{"formula": "the aqueous cleavage of the In-As bond of In(OH)2(H2O)-AsH2 (a cluster model of InAs) by water (helped by NH3)", "case": "3 further explicit waters, etchant at 1 mol/L, a path on which the metal first binds the new group", "xc": "PBE0-D3(BJ)/SMD//B3LYP-D4", "remark": "this method missed its lab check; includes the metal's uptake of water; the metal may hold too few waters", "Gibbs energy of the third intermediate relative to the separated reactants (with the bond whole and no new group other than water on the metal, 25 °C) [kJ/mol]": 45.8, "Gibbs free energy of the product complex relative to the separated reactants at 25 °C [kJ/mol]": 40.0}
{"formula": "gas-phase oxidative addition Pt(acac)2 + SiH4 → PtH(SiH3)(acac)2", "case": "acac: acetylacetonate", "xc": "r2SCAN-D4//ωB97X-D3(BJ)", "remark": "the same calculation in ωB97M-V missed its lab check on activation energies", "singlet TS enthalpy relative to isolated reactants (T = 298 K) [kJ/mol]": 101.8}
{"formula": "wurtzite ZnO", "sg": "P63mc", "case": "As on O's site, charge -1, no free-carrier scattering, 1e20 defects/cm³", "xc": "PBEsol (partly with r2SCAN force constants) + T-matrix and Boltzmann transport", "remark": "the same calculation in r2SCAN missed its lab check on dopants that give free carriers; the defect's scattering is probably a little low; the longest shear waves are probably too slow", "mean phonon-defect scattering rate at 0.5 THz (force-constant perturbation only) [ns⁻¹]": 0.073, "mean phonon-defect scattering rate at 1 THz (force-constant perturbation only) [ns⁻¹]": 1.3}
{"formula": "gas-phase dissociation APTES → CH3CH2OSi(O)(OCH2CH3)CH2CH2CH2NH2 + C2H5", "case": "parent molecule: (3-aminopropyl)triethoxysilane", "xc": "ωB97M-V//ωB97X-D3(BJ)", "remark": "not checked against measurements", "bond dissociation energy (BDE) at 0 K [eV]": 3.85}